Computed values

InBN2 [P3m1], on the lattice of GaBN2
functional: HSEsol
mean electron effective mass: 0.37 m_e